[DFT-PBE] Ti2IrNiSi2 (P21/m): mean distance from the Ir site to its 4 nearest neighbours = 2.432 Å